First-principles data

Formula	Space group	Method	Mass density [g/cc]	Energy above the convex hull of competing phases [meV/atom]	E$_{coh}$ per atom [eV per atom]
Al$_{2}$C$_{3}$Lu$_{2}$	#166	r²SCAN	7.98	-38	6.08